compound, symmetry, case, functional, remark, formation energy [eV]
MgCdSeTe, Cc, "neutral Cd vacancy, 32-atom cell, from the pure elements", MS-B86bl, doubtful: it includes the strain energy of another functional's geometry, 2.7
Sr3Mg2Au4Ga2, P-3m1, "neutral Au vacancy (4-fold site), 33-atom cell, from the pure elements", WC, doubtful: it includes the strain energy of another functional's geometry, 1.5
Cr5NaSe8, C2/m, "neutral selenium vacancy defect (site 1 of 4), 28-atom cell, chemical potentials of the pure elements", DFT-PBEsol, doubtful: it relaxed to a cell whose proportions differ from the given one's by over 8%, 2.6
HfZrTaS6, P312, "neutral Ta interstitial, 27-atom cell, from the pure elements", rVV10, -, -0.2
ordered InGaS0.5Te2.5, Cm, "neutral gallium vacancy defect (site 2 of 2), 30-atom cell, chemical potentials of the pure elements", DFT (LDA), doubtful: it includes the strain energy of another functional's geometry, 1.6
Ba2O6ReYb, Fm-3m, "neutral oxygen vacancy defect, 40-atom cell, chemical potentials of the pure elements", DFT-r2SCAN, -, 6.0
AlAs2Ga2P, P3m1, "neutral gallium vacancy defect (site 1 of 4), 48-atom cell, chemical potentials of the pure elements", DFT-r2SCAN, doubtful, 3.8
AlAs2Ti6, P31m, "neutral titanium vacancy defect (11-fold site), 27-atom cell, chemical potentials of the pure elements", DFT-HSE06, doubtful: it includes the strain energy of another functional's geometry, 1.5
Ir7V, Fm-3m, "neutral iridium vacancy defect (next to 12 Ir), in the iridium-rich limit, using a cell of 32 atoms", DFT-HSE06, doubtful: it includes the strain energy of another functional's geometry, 2.3
Cr6MgP4, P-6m2, "neutral chromium on the phosphorus site (9-fold site), 33-atom cell, chemical potentials of the pure elements", MACE-MPA-0 (machine-learned potential), -, 2.3
ordered LaZn2Sn0.5Ge1.5, P-4m2, "neutral tin on the germanium site (4-fold site), 30-atom cell, chemical potentials of the pure elements", DFT-HSE06, doubtful: it includes the strain energy of another functional's geometry, 0.2
SrMg2PtIn, I4mm, "neutral Mg-on-Pt antisite, 25-atom cell, from the pure elements", r2SCAN+SOC, doubtful: it includes the strain energy of another functional's geometry, 2.3